Calculated properties

Crystal; Space group; System; Functional; Result
Ag2MnSeO6; R3, #146; FM configuration; MVS; net moment 0.3 μB/atom
Ti3Si5Ge; C2; -; PBEsol; volume 14 Å³/atom
gold germanide Au3Ge; Pm-3m, #221; -; r2SCAN; calculated band gap 0.0 eV
SrMgPt2Si2; P-3m1; -; r2SCAN; energy of formation -0.9 eV/atom